We ran GGA-PBEsol on TiVSn2O8 (#71) and found that its E_f is -2.21 eV/atom.